Calculated properties

Calculations on the gas-phase dissociative electron attachment e⁻ + NbEtCl4 → NbEtCl3⁻ + Cl with ωB97M-V//ωB97X-D3(BJ) (remark: not checked against measurements) yield a thermodynamic energy threshold E_thr at 0 K of 0.95 eV.